[rev-vdW-DF2] orthorhombic Hg3SSe2(100) surface in Cmc21, 19.2 Å film: CBM depth below vacuum = 5.35 eV
[HSE06 hybrid DFT] tetragonal Tl2ZnF4(100) surface in I4/mmm, 6.2 Å film: CBM depth below vacuum = 2.72 eV